Relaxed structures from a DFT study of the gas-phase ligand exchange InF3 + GeH4 → InHF2 + GeH3F

They can include metastable forms and fragments. Learned potentials proposed many of the starting structures.

The products' complex (3 F, 1 Ge, 4 H and 1 In atoms, singlet), relaxed in ωB97X-D3(BJ):
9
pbc="F F F"
In 0.622 -1.6 0.698
F -0.462 0.342 0.977
F 2.34 -0.683 0.582
F -0.132 -1.372 -1.116
Ge -0.594 1.335 -0.543
H -0.828 2.715 0.084
H 0.125 -2.748 1.822
H 0.751 1.207 -1.237
H -1.822 0.804 -1.268

The reactants' complex (3 F, 1 Ge, 4 H and 1 In atoms, singlet), relaxed in ωB97X-D3(BJ):
9
pbc="F F F"
In 1.142 1.004 0.645
F 1.53 1.716 -1.113
F -0.561 1.476 1.457
F 2.582 0.38 1.77
Ge -1.017 -0.903 -0.575
H -0.878 -2.023 -1.605
H 0.438 -0.854 0.056
H -1.287 0.453 -1.214
H -1.948 -1.248 0.579
